GGA-PBEsol gives monoclinic ordered Ga1.5Al0.5O3 in Cm (+1.5% shear strain between [100] and [010]) a nearest-neighbor distance averaged over all atoms of 1.857 Å, a minimum first-shell distance around O of 1.834 Å and a d_max from O to its first coordination shell of 2.075 Å. GGA-PBEsol predicts that orthorhombic ordered Sn0.5Si0.5O2 in Pmn21 (+1.5% biaxial strain in the (100) plane, other dimensions held) has a nearest-neighbor distance averaged over all atoms of 1.879 Å, a minimum first-shell distance around Sn of 2.012 Å and a d_max from Sn to its first coordination shell of 2.128 Å. r²SCAN predicts that trigonal Cd3Mg3S5Se in P3m1 (on the lattice of Mg3Zn3S5Se) has a nearest-neighbor distance averaged over all atoms of 2.391 Å and a Cd-site bond length averaged over the 4 nearest neighbours of 2.460 Å. GGA-PBEsol predicts that trigonal Ga3In2AlAs6 in P31m (+3% shear strain between [11-20] and [0001]) has a nearest-neighbor distance averaged over all atoms of 2.475 Å, a minimum first-shell distance around Ga of 2.458 Å and a d_max from Ga to its first coordination shell of 2.499 Å. GGA-PBE gives a sheet of GeGaSbTe4 a nearest-neighbor distance averaged over all atoms of 2.913 Å, a vertical height h between the lowest and highest atoms of 10.48 Å, a unit-cell parameter a of 4.196 Å and a Ga-site bond length averaged over the 6 nearest neighbours of 2.930 Å. PBE+D3(BJ) predicts that monoclinic PtNbSe2Te2 in P2/m (on the lattice of VPtSe2Te2) has a nearest-neighbor distance averaged over all atoms of 2.603 Å and a Nb-site bond length averaged over the 6 nearest neighbours of 2.715 Å. GGA-PBEsol gives trigonal ordered In0.5Ga0.5N in P3m1 (+2% biaxial strain in the (0001) plane, other dimensions held) a nearest-neighbor distance averaged over all atoms of 2.016 Å, a minimum first-shell distance around Ga of 1.939 Å and a d_max from Ga to its first coordination shell of 2.059 Å. GGA-PBEsol predicts that orthorhombic ordered In0.625Ga0.375 in Pmmm (+6.75% shear strain between [001] and [010]) has a nearest-neighbor distance averaged over all atoms of 3.036 Å, a minimum first-shell distance around Ga of 3.006 Å and a d_max from Ga to its first coordination shell of 3.460 Å. GGA-PBE gives monoclinic Sn2NiCuAg4 in Pm (-3.6% biaxial strain in the (001) plane, other dimensions held) a nearest-neighbor distance averaged over all atoms of 2.755 Å, a minimum first-shell distance around Ni of 2.698 Å and a d_max from Ni to its first coordination shell of 3.134 Å. GGA-PBE predicts that trigonal PbSi2 in P3m1 (on the lattice of SnSi2) has a nearest-neighbor distance averaged over all atoms of 2.481 Å and a Pb-site bond length averaged over the 4 nearest neighbours of 2.602 Å. PBE+D3(BJ) predicts that monoclinic AsPN2Cl4 in Cm (+4.5% uniaxial strain along [010], other dimensions held) has a nearest-neighbor distance averaged over all atoms of 1.861 Å, a minimum first-shell distance around As of 1.743 Å and a d_max from As to its first coordination shell of 1.753 Å. r²SCAN predicts that orthorhombic NiCoGe2 in Pmn21 (+2.25% shear strain between [001] and [010]) has a nearest-neighbor distance averaged over all atoms of 2.317 Å, a minimum first-shell distance around Co of 2.311 Å and a d_max from Co to its first coordination shell of 2.899 Å.